Calculated properties

V2SiTe4 in P21/c was studied in r²SCAN+rVV10, where its sizes of spin moments (with spin-orbit coupling, V) equals 1.25 μB.

CuGa2Al6 in Immm was studied in DFT-r2SCAN, where its formation energy equals -0.03 eV/atom.

Cu3TaSe2S2 in Cmm2 was studied in DFT-r2SCAN, where its band centre from the valence band top (filled shells, S 3p) equals -3.79 eV.

Within DFT-r2SCAN, hexagonal La3GaCrS7 in P6_3 is found to have an electron density of states mass of 7.7 m_e, an effective density of conduction states at 300 K of 5.3e+20 per cm³, a distance to the next conduction band of its spin of 0.00 eV, a hole mass of 7.9 m_e, a hole density of states mass of 7.2 m_e and an effective density of valence states at 300 K of 4.9e+20 per cm³.